Computed values

Calculations on a surface Cu atom (bonded to 9 Cu, and to 2 C of the adsorbate; 0.2 Å above the adsorbate-free surface's top heavy atom) beside intact adsorbed (1,3-cyclohexadiene)(methylcyclopentadienyl)iridium on bare (111)-oriented copper surface (adsorbate coverage of 0.67 per nm²) with r2SCAN+rVV10 (remark: partly dissociated, with a bond stretched by over 18%) yield a shortest Cu–Cu bond length of 2.52 Å, a longest Cu–Cu bond of 2.62 Å, a length of the shortest copper–carbon bond to the adsorbate of 2.29 Å and a maximum bond length r_max(Cu–C_ads) of 2.36 Å.